With r²SCAN, we obtain for Ba1 K5 Pd9 Se12 (Fmm2) a mean atomic volume of 25.8 Å3/atom.
With r²SCAN, we obtain for the (110) surface of LiMgAl2 (I4/mmm) a specific surface energy of 0.84 J m-2.